Computed values

a 3-layer stack of MoSe2 in AbA CaC AbA stacking, sites lettered from the bottom, anions in capitals, doped by two symmetric gates, carriers at 300 K, atoms held fixed, steps are vacuum above minus below, each extrapolated to the plane midway between the outermost atoms by rev-vdW-DF2 (remark: the same calculation in r2SCAN+rVV10 missed its lab check) → electrostatic potential step with 3×10¹³ electrons per cm² 0.0 mV
Ga2O3 (amorphous), O atom (bonded to 3 Ga; 2.89 Å from the defect) (the higher in coupling of 2 such) at an O vacancy (charge 0; the missing O was bonded to 4 Ga; nearest metals Ga at 1.4 Å, Ga at 2.0 Å, Ga at 2.1 Å, Ga at 2.2 Å and Ga at 3.4 Å) by HSE06 on r2SCAN geometries (remark: such values missed their lab check; a learned potential made the glass) → quadrupole coupling C_Q of ¹⁷O 5.89 MHz
free pair of neutral iodine and iridium atoms, lowest-lying state found, measured from the free-atom dissociation limit by scalar-relativistic MP2 (remark: not checked against measurements; lacks spin-orbit coupling, which matters here) → interaction energy (1.2 Å apart) 136.5 eV, interaction energy (1.3 Å apart) 87.38 eV, interaction energy (1.4 Å apart) 54.84 eV, interaction energy (1.5 Å apart) 33.79 eV, interaction energy (1.6 Å apart) 20.14 eV, interaction energy (1.8 Å apart) 5.675 eV
Ru(0001) (clean surface), (1-ethyl-1,4-cyclohexadiene)(ethylbenzene)ruthenium adsorbed on a full inhibitor layer of aniline (bound by aniline → C6H6N* + ½ H2; 1.9 per nm²), in-plane cell area 1.57 nm² by transition-state theory on rev-vdW-DF2//r2SCAN+rVV10 (remark: not checked against measurements; with estimated vibrations) → Arrhenius activation energy of molecular desorption (250 °C) 0.83 eV, log10 of the rate constant of molecular desorption in s⁻¹ (150 °C) 9.2, log10 of the rate constant of molecular desorption in s⁻¹ (250 °C) 11.1, log10 of the rate constant of molecular desorption in s⁻¹ (350 °C) 12.4